First-principles data

According to r²SCAN, a neutral H interstitial in Pb2AlNbO6 (Pm) (30-atom cell) has a maximum atomic displacement in the host lattice of 0.227 Å.
At the r²SCAN level, neutral interstitial O in orthorhombic lithium metasilicate (Cmc21, No. 36) (48-atom supercell) shows a maximum atomic displacement in the host lattice of 0.715 Å.
According to PBE+D3(BJ), neutral interstitial Te in trigonal ordered In0.25Ga0.75Te (P3m1, No. 156) (32-atom supercell) has a maximum atomic displacement in the host lattice of 1.335 Å.
At the PBEsol level, a neutral C interstitial in WMoC2 (Pmm2) (32-atom cell) shows a maximum atomic displacement in the host lattice of 0.059 Å.
At the r²SCAN level, a neutral Xe interstitial in HfTi3O8 (C222) (36-atom cell) shows a maximum atomic displacement in the host lattice of 1.489 Å.
According to rev-vdW-DF2, neutral interstitial Mo in trigonal Mo1 S1 Se7 W3 (P3m1, No. 156) (36-atom supercell) has a maximum atomic displacement in the host lattice of 1.532 Å.
According to PBE+D3(BJ), neutral interstitial S in 1T-hafnium disulfide (27-atom supercell) has a maximum atomic displacement in the host lattice of 1.052 Å.
At the PBE level, neutral interstitial As in triclinic ordered AlP0.2As0.8 (P1, No. 1) (30-atom supercell) shows a maximum atomic displacement in the host lattice of 1.454 Å.
At the PBE level, a neutral Se interstitial in Se (P3121) (under -0.8% of biaxial strain in the (0001) plane, 27-atom cell) shows a maximum atomic displacement in the host lattice of 1.104 Å.
According to r²SCAN, the neutral H interstitial in cubic thorium hexaboride (Pm-3m, No. 221) (28-atom supercell) has a maximum atomic displacement in the host lattice of 0.044 Å.
According to r²SCAN, the neutral N interstitial in C15 CaAl2 (24-atom supercell) has a maximum atomic displacement in the host lattice of 0.194 Å.
At the r²SCAN level, neutral interstitial O in calcite-type iron borate (40-atom supercell) shows a maximum atomic displacement in the host lattice of 0.729 Å.
At the PBEsol level, the neutral Li interstitial in rhombohedral Al7 Te10 (R32, No. 155) (34-atom supercell) shows a maximum atomic displacement in the host lattice of 0.281 Å.
At the PBE level, neutral interstitial Cd in rhombohedral Cd1 F6 Pt1 (R-3, No. 148) (32-atom supercell) shows a maximum atomic displacement in the host lattice of 0.966 Å.
According to PBE+D3(BJ), neutral interstitial S in trigonal ordered GaSe0.75S0.25 (P3m1, No. 156) (biaxial ε∥ = -2.4% on (0001), 32 atoms/cell) has a maximum atomic displacement in the host lattice of 1.658 Å.
According to PBEsol, a neutral H interstitial in InGaAlN3 (P3m1) (24-atom cell) has a maximum atomic displacement in the host lattice of 0.162 Å.